Simulation summary

harmonic transition-state theory on r²SCAN+rVV10//rev-vdW-DF2 gives the reaction N2* → 2 N* on Rh(111) (remark: the same calculation in rev-vdW-DF2 missed its lab check on barriers; the slab's lower magnetic state isn't used) a log₁₀ of the forward rate constant kf (s⁻¹) at 200 °C of -10.7, a log₁₀ of the forward rate constant kf (s⁻¹) at 300 °C of -6.7, a log₁₀ of the forward rate constant kf (s⁻¹) at 400 °C of -4.0, a log10 of the reverse reaction rate per site in s⁻¹ at unit coverages and 300 °C of -10.2 and a reactive sticking coefficient at 300 °C (log10) of -15.8.
harmonic transition-state theory on r²SCAN+rVV10//rev-vdW-DF2 predicts that the reaction SiI3N(CH3)2* → N(CH3)2* + SiI3* on Si-terminated C49-TiSi2(021) (axes a < c < b) (remark: the same calculation in rev-vdW-DF2 missed its lab check on barriers; only an estimate, as no saddle converged) has a log₁₀ of the forward rate constant kf (s⁻¹) at 200 °C of -1.6, a log₁₀ of the forward rate constant kf (s⁻¹) at 300 °C of 0.9, a log₁₀ of the forward rate constant kf (s⁻¹) at 400 °C of 2.7 and a reactive sticking coefficient at 300 °C (log10) of -11.3.
harmonic transition-state theory on r²SCAN+rVV10//rev-vdW-DF2 predicts that CHCHCHC* dissociation to CCHCHC* + H* at the (111) surface of iridium (remark: the same calculation in rev-vdW-DF2 missed its lab check on barriers) has a log₁₀ of the forward rate constant kf (s⁻¹) at 200 °C of 11.6, a log₁₀ of the forward rate constant kf (s⁻¹) at 300 °C of 11.9, a log₁₀ of the forward rate constant kf (s⁻¹) at 400 °C of 12.1 and a log10 of the reverse reaction rate per site in s⁻¹ at unit coverages and 300 °C of 7.5.
harmonic transition-state theory on optB88-vdW//rev-vdW-DF2 predicts that the elementary step AlH2Cl* → AlH2* + Cl* at the Al/Rh-terminated (110) surface of RhAl (remark: the same calculation in rev-vdW-DF2 missed its lab check on barriers) has a log₁₀ of the forward rate constant kf (s⁻¹) at 200 °C of 5.9, a log₁₀ of the forward rate constant kf (s⁻¹) at 300 °C of 7.0, a log₁₀ of the forward rate constant kf (s⁻¹) at 400 °C of 7.8, a log10 of the reverse reaction rate per site in s⁻¹ at unit coverages and 300 °C of 12.3 and a reactive sticking coefficient at 300 °C (log10) of 0.0.
harmonic transition-state theory on r²SCAN+rVV10//rev-vdW-DF2 gives the reaction Mo(CH2CHCH2)Cp(CO)2* + O* → Mo(CH2CHCH)Cp(CO)2* + OH* on Mo(110) (remark: the same calculation in rev-vdW-DF2 missed its lab check on barriers) a log10(kf/s⁻¹) at 200 °C, per site at unit coverages of -5.6, a log10(kf/s⁻¹) at 300 °C, per site at unit coverages of -2.3, a log10(kf/s⁻¹) at 400 °C, per site at unit coverages of 0.0 and a log10 of the reverse reaction rate per site in s⁻¹ at unit coverages and 300 °C of -2.4.
harmonic transition-state theory on r²SCAN+rVV10//rev-vdW-DF2 gives the reaction Ni(tmeda)Cl2* → NiCl2* + tmeda* on Al/Ni-terminated NiAl(110) (tmeda: tetramethylethylenediamine) (remark: the same calculation in rev-vdW-DF2 missed its lab check on barriers; may be bound too weakly, as this method favours another spin; the path may rise further; only an estimate, as no saddle converged) a log₁₀ of the forward rate constant kf (s⁻¹) at 200 °C of 8.6, a log₁₀ of the forward rate constant kf (s⁻¹) at 300 °C of 9.4, a log₁₀ of the forward rate constant kf (s⁻¹) at 400 °C of 10.0, a log10 of the reverse reaction rate per site in s⁻¹ at unit coverages and 300 °C of 5.9 and a reactive sticking coefficient at 300 °C (log10) of 0.0.
harmonic transition-state theory on optB88-vdW//rev-vdW-DF2 predicts that the reaction Ti(NH2)Cl3* → Ti(NH)Cl3* + H* on N/Ti-terminated TiN(100) (remark: the same calculation in rev-vdW-DF2 missed its lab check on barriers) has a log₁₀ of the forward rate constant kf (s⁻¹) at 200 °C of -1.0, a log₁₀ of the forward rate constant kf (s⁻¹) at 300 °C of 1.4, a log₁₀ of the forward rate constant kf (s⁻¹) at 400 °C of 3.1 and a log10 of the reverse reaction rate per site in s⁻¹ at unit coverages and 300 °C of 6.4.
harmonic transition-state theory on rev-vdW-DF2 predicts that SiH3CH3* decomposition to CH3* + SiH3* on an Si-terminated MnP-type RhSi(011) slab with axes labelled so that b < a < c (remark: this method missed its lab check on barriers) has a log₁₀ of the forward rate constant kf (s⁻¹) at 200 °C of -7.0, a log₁₀ of the forward rate constant kf (s⁻¹) at 300 °C of -3.6, a log₁₀ of the forward rate constant kf (s⁻¹) at 400 °C of -1.1, a log10 of the reverse reaction rate per site in s⁻¹ at unit coverages and 300 °C of -12.4 and a reactive sticking coefficient at 300 °C (log10) of -15.1.
harmonic transition-state theory on r²SCAN+rVV10//rev-vdW-DF2 gives CHC* ⟶ C2* + H* at the Si-terminated (011) facet of IrSi (lattice constants b < a < c) (remark: the same calculation in rev-vdW-DF2 missed its lab check on barriers) a log₁₀ of the forward rate constant kf (s⁻¹) at 200 °C of -8.0, a log₁₀ of the forward rate constant kf (s⁻¹) at 300 °C of -4.2, a log₁₀ of the forward rate constant kf (s⁻¹) at 400 °C of -1.6 and a log10 of the reverse reaction rate per site in s⁻¹ at unit coverages and 300 °C of 2.1.
harmonic transition-state theory on optB88-vdW//rev-vdW-DF2 gives SiH3Br* → SiH2Br* + H* on the Si-terminated Mo3Si(110) surface (remark: the same calculation in rev-vdW-DF2 missed its lab check on barriers; it probably has a faster way to split) a log₁₀ of the forward rate constant kf (s⁻¹) at 200 °C of 10.7, a log₁₀ of the forward rate constant kf (s⁻¹) at 300 °C of 11.2, a log₁₀ of the forward rate constant kf (s⁻¹) at 400 °C of 11.5 and a reactive sticking coefficient at 300 °C (log10) of 0.0.
harmonic transition-state theory on optB88-vdW//rev-vdW-DF2 gives the reaction Ta(N(CH3)2)2* → Ta(CH3NCH2)(N(CH3)2)* + H* on Al-terminated Al3Ta(110) (remark: the same calculation in rev-vdW-DF2 missed its lab check on barriers; the barrier may be too low, as DFT didn't follow the whole path) a log₁₀ of the forward rate constant kf (s⁻¹) at 200 °C of 9.8, a log₁₀ of the forward rate constant kf (s⁻¹) at 300 °C of 10.2, a log₁₀ of the forward rate constant kf (s⁻¹) at 400 °C of 10.5 and a log10 of the reverse reaction rate per site in s⁻¹ at unit coverages and 300 °C of 9.3.
harmonic transition-state theory on RPBE//rev-vdW-DF2 gives CH3CH2CH2CH* dissociation to CH3CH2CH2C* + H* at the (111) surface of nickel a log₁₀ of the forward rate constant kf (s⁻¹) at 200 °C of 13.0, a log₁₀ of the forward rate constant kf (s⁻¹) at 300 °C of 13.1, a log₁₀ of the forward rate constant kf (s⁻¹) at 400 °C of 13.1 and a log10 of the reverse reaction rate per site in s⁻¹ at unit coverages and 300 °C of 7.6.
harmonic transition-state theory on rev-vdW-DF2 gives the reaction cyclo[CCCH(O)CHCHCH]* → CHCHCHCCCHO* on Ru(10-11) (remark: this method missed its lab check on barriers) a log₁₀ of the forward rate constant kf (s⁻¹) at 200 °C of 6.8, a log₁₀ of the forward rate constant kf (s⁻¹) at 300 °C of 8.0, a log₁₀ of the forward rate constant kf (s⁻¹) at 400 °C of 8.8 and a common logarithm of the rate constant of the back reaction in s⁻¹ at 300 °C of -0.1.
harmonic transition-state theory on optB88-vdW//rev-vdW-DF2 predicts that the reaction Si2H6* + I* → SiH3SiH2* + HI* on Si-terminated ZrSi2(021) (axes c < a < b) (remark: the same calculation in rev-vdW-DF2 missed its lab check on barriers; a pose with a barely broken bond is lower; the path may rise further; only an estimate, as no saddle converged) has a log10(kf/s⁻¹) at 200 °C, per site at unit coverages of 2.5, a log10(kf/s⁻¹) at 300 °C, per site at unit coverages of 4.2 and a log10(kf/s⁻¹) at 400 °C, per site at unit coverages of 5.4.
harmonic transition-state theory on optB88-vdW//rev-vdW-DF2 predicts that the dissociation step *Hf(NH2)(HI)I2 → *Hf(NH2)I2 + *HI on the (100) facet of HfN terminated by both Hf and N (remark: the same calculation in rev-vdW-DF2 missed its lab check on barriers; the program warned about an electronic state; freeing the products takes more than this barrier; a reactant or product has no intact minimum) has a log₁₀ of the forward rate constant kf (s⁻¹) at 200 °C of 10.7, a log₁₀ of the forward rate constant kf (s⁻¹) at 300 °C of 11.0 and a log₁₀ of the forward rate constant kf (s⁻¹) at 400 °C of 11.2.
harmonic transition-state theory on r²SCAN+rVV10//rev-vdW-DF2 gives the reaction CC(O)CC(CF3)O* → CC(O)CC(CF2)O* + F* on Al-terminated θ-CuAl2(001) (remark: the same calculation in rev-vdW-DF2 missed its lab check on barriers; the surface itself rearranges) a log₁₀ of the forward rate constant kf (s⁻¹) at 200 °C of 10.3, a log₁₀ of the forward rate constant kf (s⁻¹) at 300 °C of 10.7, a log₁₀ of the forward rate constant kf (s⁻¹) at 400 °C of 10.9 and a log10 of the reverse reaction rate per site in s⁻¹ at unit coverages and 300 °C of -3.3.
harmonic transition-state theory on optB88-vdW//rev-vdW-DF2 gives the reaction B2* → 2 B* on Si-terminated tetragonal MoSi2(112) (remark: the same calculation in rev-vdW-DF2 missed its lab check on barriers; the surface itself rearranges; the barrier may be far too high, as the path may not begin at the reactant's lowest pose; only an estimate, as no saddle converged) a log₁₀ of the forward rate constant kf (s⁻¹) at 200 °C of 2.6, a log₁₀ of the forward rate constant kf (s⁻¹) at 300 °C of 4.5 and a log₁₀ of the forward rate constant kf (s⁻¹) at 400 °C of 5.8.
harmonic transition-state theory on optB88-vdW//rev-vdW-DF2 predicts that the elementary step CH2C(CH)N* + * → CH2CN* + CH* on Si-terminated TaSi2(10-12) (remark: the same calculation in rev-vdW-DF2 missed its lab check on barriers) has a log₁₀ of the forward rate constant kf (s⁻¹) at 200 °C of 5.7, a log₁₀ of the forward rate constant kf (s⁻¹) at 300 °C of 7.1, a log₁₀ of the forward rate constant kf (s⁻¹) at 400 °C of 8.0 and a log10 of the reverse reaction rate per site in s⁻¹ at unit coverages and 300 °C of 8.0.
harmonic transition-state theory on RPBE//rev-vdW-DF2 gives the reaction SiH2Cl2* → SiH2Cl* + Cl* on Ni/Si-terminated NiSi(111) precovered with 1.9 acac per nm² (1.54 nm² cell, acac: acetylacetonate) (remark: the reactant is unbound in this method, so this means little) a log₁₀ of the forward rate constant kf (s⁻¹) at 200 °C of 10.3, a log₁₀ of the forward rate constant kf (s⁻¹) at 300 °C of 10.6 and a log₁₀ of the forward rate constant kf (s⁻¹) at 400 °C of 10.8.
harmonic transition-state theory on optB88-vdW//rev-vdW-DF2 gives the reaction SiFN(CH3)2* → SiN(CH3)2* + F* on Si-terminated PtSi(011) (axes b < a < c) (remark: the same calculation in rev-vdW-DF2 missed its lab check on barriers) a log₁₀ of the forward rate constant kf (s⁻¹) at 200 °C of 4.9, a log₁₀ of the forward rate constant kf (s⁻¹) at 300 °C of 6.4, a log₁₀ of the forward rate constant kf (s⁻¹) at 400 °C of 7.4 and a log10 of the reverse reaction rate per site in s⁻¹ at unit coverages and 300 °C of 4.1.
harmonic transition-state theory on RPBE//rev-vdW-DF2 predicts that the reaction Co(acac)* → Co(CH3C(O)CHC(CH2)O)* + H* on Si-terminated CoSi2(111) (acac: acetylacetonate) has a log₁₀ of the forward rate constant kf (s⁻¹) at 200 °C of 0.6, a log₁₀ of the forward rate constant kf (s⁻¹) at 300 °C of 2.7, a log₁₀ of the forward rate constant kf (s⁻¹) at 400 °C of 4.2 and a log10 of the reverse reaction rate per site in s⁻¹ at unit coverages and 300 °C of 1.0.
harmonic transition-state theory on r²SCAN+rVV10//rev-vdW-DF2 gives the elementary step AlClI3* → AlI3* + Cl* at the Al/Co-terminated (110) surface of CoAl (remark: the same calculation in rev-vdW-DF2 missed its lab check on barriers; a lower path, on which other bonds change too, may exist; the saddle is mainly another motion than the bond's breaking; the slab's lower magnetic state isn't used) a log₁₀ of the forward rate constant kf (s⁻¹) at 200 °C of 5.4, a log₁₀ of the forward rate constant kf (s⁻¹) at 300 °C of 6.6 and a log₁₀ of the forward rate constant kf (s⁻¹) at 400 °C of 7.4.
harmonic transition-state theory on RPBE//rev-vdW-DF2 gives the decomposition of adsorbed Mo(C6H6)(NH2) to adsorbed Mo(NH2) and C6H6 over the Mo/N-terminated (001) surface of β-Mo2N (remark: DFT didn't follow the whole path) a log₁₀ of the forward rate constant kf (s⁻¹) at 200 °C of 3.2, a log₁₀ of the forward rate constant kf (s⁻¹) at 300 °C of 4.9, a log₁₀ of the forward rate constant kf (s⁻¹) at 400 °C of 6.1 and a log10 of the reverse reaction rate per site in s⁻¹ at unit coverages and 300 °C of 6.5.
harmonic transition-state theory on RPBE//rev-vdW-DF2 predicts that the reaction SiI2CH3* → CH3* + SiI2* on Si-terminated TiSi(210) (axes b < c < a) (remark: further bonds break past the saddle) has a log₁₀ of the forward rate constant kf (s⁻¹) at 200 °C of -8.4, a log₁₀ of the forward rate constant kf (s⁻¹) at 300 °C of -4.6 and a log₁₀ of the forward rate constant kf (s⁻¹) at 400 °C of -2.0.
harmonic transition-state theory on optB88-vdW//rev-vdW-DF2 predicts that the elementary step CH3CCH* → CH2CCH* + H* at the Al/Sc-terminated (111) surface of Al3Sc (remark: the same calculation in rev-vdW-DF2 missed its lab check on barriers) has a log₁₀ of the forward rate constant kf (s⁻¹) at 200 °C of 3.0, a log₁₀ of the forward rate constant kf (s⁻¹) at 300 °C of 4.6, a log₁₀ of the forward rate constant kf (s⁻¹) at 400 °C of 5.8, a log10 of the reverse reaction rate per site in s⁻¹ at unit coverages and 300 °C of 6.6 and a reactive sticking coefficient at 300 °C (log10) of 0.0.
harmonic transition-state theory on r²SCAN+rVV10//rev-vdW-DF2 predicts that CHCHCHCHCHCH* → 2 CHCHCH* on Cu(111) (remark: the same calculation in rev-vdW-DF2 missed its lab check on barriers) has a log₁₀ of the forward rate constant kf (s⁻¹) at 200 °C of -2.8, a log₁₀ of the forward rate constant kf (s⁻¹) at 300 °C of 0.0, a log₁₀ of the forward rate constant kf (s⁻¹) at 400 °C of 2.0 and a log10 of the reverse reaction rate per site in s⁻¹ at unit coverages and 300 °C of 8.2.
harmonic transition-state theory on optB88-vdW//rev-vdW-DF2 gives WBr5* dissociation to WBr4* + Br* at the (110) surface of tungsten (remark: the same calculation in rev-vdW-DF2 missed its lab check on barriers; it probably has a faster way to split; further bonds break past the saddle) a log₁₀ of the forward rate constant kf (s⁻¹) at 200 °C of 12.0, a log₁₀ of the forward rate constant kf (s⁻¹) at 300 °C of 12.0, a log₁₀ of the forward rate constant kf (s⁻¹) at 400 °C of 12.1, a log10 of the reverse reaction rate per site in s⁻¹ at unit coverages and 300 °C of 2.2 and a reactive sticking coefficient at 300 °C (log10) of 0.0.
harmonic transition-state theory on rev-vdW-DF2 gives the reaction AlH2(Cp)* → AlH(Cp)* + H* on Al-terminated RuAl(100) (remark: this method missed its lab check on barriers; the saddle has no imaginary mode on a rigid slab) a log₁₀ of the forward rate constant kf (s⁻¹) at 200 °C of 3.0, a log₁₀ of the forward rate constant kf (s⁻¹) at 300 °C of 4.8, a log₁₀ of the forward rate constant kf (s⁻¹) at 400 °C of 6.1, a log10 of the reverse reaction rate per site in s⁻¹ at unit coverages and 300 °C of 11.0 and a reactive sticking coefficient at 300 °C (log10) of 0.0.
harmonic transition-state theory on optB88-vdW//rev-vdW-DF2 predicts that CH3N(CH3)CH2CHN(CH3)CH3* dissociation to CH3N(CH3)CHCHN(CH3)CH3* + H* at the (0001) surface of cobalt (remark: the same calculation in rev-vdW-DF2 missed its lab check on barriers) has a log₁₀ of the forward rate constant kf (s⁻¹) at 200 °C of 8.3, a log₁₀ of the forward rate constant kf (s⁻¹) at 300 °C of 9.1, a log₁₀ of the forward rate constant kf (s⁻¹) at 400 °C of 9.7 and a log10 of the reverse reaction rate per site in s⁻¹ at unit coverages and 300 °C of 6.5.
harmonic transition-state theory on RPBE//rev-vdW-DF2 gives the elementary step CH3CH* → CH3C* + H* at the Al/Ir-terminated (110) surface of IrAl a log₁₀ of the forward rate constant kf (s⁻¹) at 200 °C of 7.0, a log₁₀ of the forward rate constant kf (s⁻¹) at 300 °C of 8.1, a log₁₀ of the forward rate constant kf (s⁻¹) at 400 °C of 8.8 and a log10 of the reverse reaction rate per site in s⁻¹ at unit coverages and 300 °C of 1.2.
harmonic transition-state theory on r²SCAN+rVV10//rev-vdW-DF2 gives the reaction WBr2* → WBr* + Br* on Si-terminated tetragonal WSi2(112) (remark: the same calculation in rev-vdW-DF2 missed its lab check on barriers) a log₁₀ of the forward rate constant kf (s⁻¹) at 200 °C of 7.1, a log₁₀ of the forward rate constant kf (s⁻¹) at 300 °C of 8.0, a log₁₀ of the forward rate constant kf (s⁻¹) at 400 °C of 8.7 and a log10 of the reverse reaction rate per site in s⁻¹ at unit coverages and 300 °C of 5.2.
harmonic transition-state theory on optB88-vdW//rev-vdW-DF2 gives the reaction C2H2* → 2 CH* on Al-terminated γ-TiAl(110) (remark: the same calculation in rev-vdW-DF2 missed its lab check on barriers) a log₁₀ of the forward rate constant kf (s⁻¹) at 200 °C of 10.8, a log₁₀ of the forward rate constant kf (s⁻¹) at 300 °C of 11.2, a log₁₀ of the forward rate constant kf (s⁻¹) at 400 °C of 11.6, a log10 of the reverse reaction rate per site in s⁻¹ at unit coverages and 300 °C of 5.7 and a reactive sticking coefficient at 300 °C (log10) of 0.0.